Computed values

1. Ca2In8Ga (P4/mmm): r²SCAN+D3(BJ)-ATM mean density of states in a window of roughly ±0.4 eV centred on EF 0.432 states/eV per atom